Simulation summary

| compound | system | functional | remark | result |
|---|---|---|---|---|
| GaN(0001) with H2O on one quarter of the topmost Ga atoms and OH on all the others | band of the torsion of OH2 bonded to Ga (mixed with the bend of OH bonded to Ga; the highest in wavenumber of 3 such; one mode per cell), 1.0 nm² cell | r²SCAN+rVV10 | not checked against measurements; the slab has an unscreened polarization field | IIR per cell (E ⊥ surface) 0.0 km/mol |
| SiOCH, modeled as methylated amorphous SiO2 with 2.8 Si-CH3 and 1.4 OH per nm² | RuO4 adsorbed on a full inhibitor layer of (dimethylamino)dimethyl(octyl)silane (bound by SiMe2(nOct)(NMe2) + H* → SiC10H23* + C2H7N; 0.7 per nm²), 1.45 nm² cell | transition-state theory on optB88-vdW//r²SCAN+rVV10 | not checked against measurements; one patch of a glass that a learned potential made; the slab may have a lower form; with estimated vibrations | Arrhenius activation energy of molecular desorption at 250 °C 0.40 eV; log10 of the molecular desorption rate constant in s⁻¹ at 150 °C 10.6; log10 of the molecular desorption rate constant in s⁻¹ at 250 °C 11.6; log10 of the molecular desorption rate constant in s⁻¹ at 350 °C 12.2 |
| layered hexagonal (held flat) ZnO with uncompensated vacancies on 6.25% of the O sites | stress-free, Zn48O45 cell | r2SCAN | not checked against measurements | energy above the wurtzite phase 130.9 meV per formula unit |
| formation of Si(NH2)3(ONH2) and SiH3(NHSiH3) from NH2OH and Si(NH2)3(N(SiH3)2) in an aqueous medium | undissociated molecules at 1 mol/L in pure water, no explicit solvent | ωB97M-V/SMD//B3LYP-D4 | checked against only a few measurements | free-energy change ΔG from reactants to products at 25 °C -27.6 kJ mol⁻¹; reaction electronic energy -12.0 kJ mol⁻¹ |
| rock salt Zn0.67Mg0.33O with uncompensated vacancies on 6.25% of the O sites | stress-free, one quasi-random Zn32Mg16O45 cell | LDA | not checked against measurements | lattice constant a 4.185 Å |
| 6-layer stack of InSe in AbbA BccB CaaC AbbA BccB CaaC stacking | sites lettered from the bottom, anions in capitals | r²SCAN+rVV10 | not checked against measurements | difference in mean electrostatic potential at the atomic sites (layer 2 minus layer 1, counted from the bottom) 13.0 mV; net electron transfer from layer 1 to the overlying layer 2 0.19 ×10¹² cm⁻²; difference in mean electrostatic potential at the atomic sites (layer 3 minus layer 2, counted from the bottom) 0.4 mV; net electron transfer from layer 2 to the overlying layer 3 0.27 ×10¹² cm⁻²; difference in mean electrostatic potential at the atomic sites (layer 4 minus layer 3, counted from the bottom) -0.3 mV; net electron transfer from layer 3 to the overlying layer 4 0.28 ×10¹² cm⁻² |
| the gas-phase reaction AsH2Cl → AsH + HCl | - | ωB97M(2)//PBE0-D3(BJ) | not checked against measurements | ΔH(298 K) of reaction 169.2 kJ mol⁻¹ |
| fluorosilicate glass (SiOF) with 7% F (modelled as Si36F8O68) | reaction Si-O + NH3 → Si-NH2 + H-O of one molecule with one Si-O bond, mean over 3 typical bonds | r²SCAN+rVV10 | barely checked against measurements; the glass is a bond-switching model; probably about 0.2 eV too low, to judge by coupled cluster on molecules | transition-state energy relative to the gas-phase molecule and pristine glass 1.47 eV |
| zinc blende GaN with Sc on 50% of the cation sites | stress-free, one quasi-random Ga24Sc24N48 cell | LDA | - | lattice constant a 4.630 Å |
| the transition state in the aqueous cleavage of the Ge-Si bond of GeH(SiH3)2-SiH3 (a cluster model of SiGe) by water | 3 further explicit waters, in pure water, direct path with no adduct; at this point: Ge-O forms, Ge-Si breaks and 4 H transfers | ωB97M-V/SMD//B3LYP-D4 | - | Ge-Si Wiberg bond order (bond to the leaving group) 0.14; q_IAO(central Ge) 0.42 e; net atomic charge of the leaving Si from IAO population analysis -0.21 e; Wiberg index for the partially formed Ge-O bond 0.62 |
| Si dangling bond back-bonded to two Si and one O near the HfO2/Si(001) interface | 0.4 Å into the Si from interface 1, the upper (001) face of Si against HfO2, total charge 0, reaction: Si• + HF → Si-F + H | r²SCAN+rVV10 | one path at one site in one model; the released atom ends up bonded, not free; an end point may not be fully relaxed; more than one step, with one saddle converged; not checked against measurements | backward barrier 1.31 eV |
| wet-etch step in which HCl in water breaks the In-As bond of the InAs cluster model InCl2(H2O)-AsH2 | 3 further explicit waters, etchant at 1 mol/L, its parts already together, a path on which the metal first binds the new group | ωB97M-V/C-PCM//B3LYP-D4 | this method missed its lab check; includes the metal's uptake of water; the metal may hold too few waters | Gibbs free energy of the reactant complex relative to the separated reactants at 25 °C 19.0 kJ mol⁻¹; ΔG of TS1 for In-Cl bond formation at 25 °C with respect to the separate reactants 32.1 kJ mol⁻¹; Gibbs energy change at 25 °C from the separated reactants to the first intermediate (bond uncleaved, metal bearing a new group other than water) -11.7 kJ mol⁻¹; Gibbs free energy change from the isolated reactants to the second transition state (hydrogen transfer) at 25 °C 44.7 kJ mol⁻¹; Gibbs free energy change at 25 °C from the separated reactants to the second intermediate, with the bond intact and a new non-water ligand on the metal center -16.9 kJ mol⁻¹; Gibbs energy ΔG of the post-reactive complex relative to the reactants at infinite separation (25 °C) -6.9 kJ mol⁻¹ |